Cu4Zn2SiGeS8 (Amm2) / MN12-SX / theoretical band gap 1.67 eV
Hf₂TiO₆ (hafnium titanium oxide) (P4₂/mnm, No. 136), (0 0 1) surface plane, 14.0 Å thick film / r2SCAN+D3(BJ) / surface energy 2.41 J/m²
Mo₂V₂S₃Se₅ (Pm, No. 6), Ta at the vanadium position (Ta_V) (site 2 of 2), substituted fraction x = 1/4 / rVV10 / density of states within about 0.4 eV of the Fermi level 0.578 states/eV per atom
Ag3Sn (Imm2), (100) surface, 9.4 Å film / MACE-MPA-0 (machine-learned potential) / surface energy 0.57 J/m²
Hf₂TiPd₂Ni₂Sb₄ (P1, No. 1), Cu at the Ni position (CuNi) (site 1 of 2), substituted fraction x = 1/6 / r2SCAN+rVV10 / substitution energy 0.78 eV
PbO₂ (lead oxide) (C2/m, No. 12), (0 0 1) surface plane, 8.4 Å thick film / PBEsol / ionization potential 7.49 eV
D019 MoCo3 (P63/mmc) / LDA (VWN) / density of states within about 0.4 eV of the Fermi level 1.026 states/eV per atom / largest spin moment on one atom 0.000 μB
NbAu₂ intermetallic (I4/mmm, No. 139), (0 0 1) surface plane, 18.1 Å thick film / rVV10+SOC / surface energy 1.33 J/m²
Sc₅Ru₄Au intermetallic (P4/mmm, No. 123), (1 1 0) surface plane, 9.1 Å thick film / LDA (remark: doubtful: it includes the strain energy of another functional's geometry) / surface energy 2.23 J/m²
MgHfAs₂ (magnesium hafnium arsenide) (R3̄m, No. 166), (112̄0) surface plane, 5.7 Å thick film / r2SCAN / density of states within about 0.2 eV of the Fermi level 0.417 states/eV per atom
hexagonal InGaO₃ (P6₃/mmc, No. 194), Re at the In position (ReIn), substituted fraction x = 1/8 / r2SCAN+D3(BJ)-ATM (remark: doubtful: the moment doesn't fit the electron count, so bands are partly filled on this k-mesh) / net spin moment of the cell 2.936 μB / largest spin moment on one atom 1.736 μB
MnRhNiGa intermetallic (F4̄3m, No. 216), (1 1 0) surface plane, 6.2 Å thick film / r2SCAN / work function 4.56 eV
ScAgAs2 (P4/nmm), (101) surface, 10.7 Å film / r2SCAN / work function 3.37 eV
RhPtNi₂ intermetallic (I4̄m2, No. 119), (1 0 0) surface plane, 3.6 Å thick film / PBEsol / net moment 0.61 μB per atom
Hf₄ZrTiS₂Se₁₀ (P1, No. 1) / r2SCAN+D3(BJ) / energy of formation -1.57 eV per atom
Ir₃Co₄ intermetallic (P1̄, No. 2), (0 0 1) surface plane, 11.6 Å thick film / r2SCAN (remark: doubtful) / work function 4.88 eV
Ni₃Cu₂Al intermetallic (P3̄, No. 147), neutral H interstitial defect (Hᵢ), 36-atom supercell, elemental reference states / PBEsol / defect formation energy -0.64 eV
CdCN₂ (R3̄m, No. 166), (101̄0) surface plane, 6.1 Å thick film / r2SCAN+D3(BJ) / electron affinity 4.59 eV
Rb₂MgCdF₆ (rubidium magnesium cadmium fluoride) (Fm3̄m, No. 225) / SevenNet-l3i5 (machine-learned potential) / bulk modulus 61 GPa
Hf₃ZrC₄ (hafnium zirconium carbide) (P4/mmm, No. 123), neutral vacant C site (VC) (next to 5 Hf and 1 Zr), 32-atom simulation cell / BEEF-vdW / density of states within about 0.4 eV of the Fermi level 0.194 states/eV per atom
D03 Fe₃Al / mBEEF / density of states within about 0.4 eV of the Fermi level 0.823 states/eV per atom / spin polarisation near the Fermi level -55.84 % / largest spin moment on one atom 2.524 μB [experiment: ordered moment = 2.2 μB (for Fe, Fe site with eight Fe neighbours)]
TaAu intermetallic, (101) film, t_film ≈ 12 Å, surface ∥ parent {111}_cubic, outermost Ta → Nb / LDA / work function 4.92 eV
Cu3AgZn2Sn2S8 (P1) / PET-OMat-S (machine-learned potential) / energy of formation -0.40 eV per atom
Ca2IrInN (P4/mmm), Rh substituting for Ir, 1 in 6 / r2SCAN / density of states within about 0.4 eV of the Fermi level 0.434 states/eV per atom